Calculations on BaSrZr2S6 in P-6m2 with GGA-PBEsol yield a ΔH_f of -1.75 eV per atom. Calculations on BiVTe4 in P2/m with LDA (remark: doubtful: it includes the strain energy of another functional's geometry) yield a ΔH_f of -0.14 eV per atom. Calculations on ordered GaP0.25As0.25Sb0.5 in I-4 with r²SCAN (remark: doubtful: it includes the strain energy of another functional's geometry) yield a ΔH_f of -0.33 eV per atom. Calculations on ordered Ba0.5Sr0.5RuO3 in Amm2 with PW91 (remark: doubtful: it includes the strain energy of another functional's geometry) yield a ΔH_f of -1.79 eV per atom. Experiment gives CoSi2 (Fm-3m) a formation enthalpy of -24.6 kcal/mol (298 K). With PET-OMat-S (machine-learned potential), we obtain for cobalt disilicide (CoSi2) in P6/mmm a ΔH_f of 0.31 eV per atom. With GGA-PBEsol, we obtain for lithium iron silicate (Li2FeSiO4) in Amm2 a ΔH_f of -2.16 eV per atom. With RPBE, we obtain for Zr3AlC2 MAX phase in P63/mmc (remark: doubtful: it includes the strain energy of another functional's geometry) a ΔH_f of -0.79 eV per atom. Measurements on HfO2 (phase not stated) find a formation enthalpy of -1113.7 kJ/mol, or -3.8476 eV/atom. With RPBE, we obtain for anatase hafnia in I4_1/amd (remark: doubtful: it includes the strain energy of another functional's geometry) a ΔH_f of -3.30 eV per atom.